{"formula": "monoclinic HfO2", "sg": "P21/c", "case": "Ti on Hf's site next to interstitial N, charge 0, spin 1/2, about C1 symmetry, nucleus: O with 1 Ti at 2.04 Å and 2 Hf at 2.04 Å, 2.61 Å from the atom with the most spin", "xc": "r2SCAN on HSE06 geometries", "remark": "this charge is never the stable one; the sign means little, as η is near 1", "quadrupole coupling eQVzz/h of ¹⁷O [MHz]": -1.24}
{"formula": "m-zirconia", "case": "complex of an O self-interstitial and a Ti atom occupying a Zr lattice site, charge -1, spin 1/2, about C1 symmetry, nucleus: O with 1 O at 2.04 Å and 3 Zr at 2.09 to 2.22 Å, 2.04 Å from the atom with the most spin", "xc": "r2SCAN on HSE06 geometries", "remark": "this charge is never the stable one", "quadrupole coupling eQVzz/h of ¹⁷O [MHz]": -4.29, "net spin on the atom (in its Voronoi cell) [electrons]": 0.390}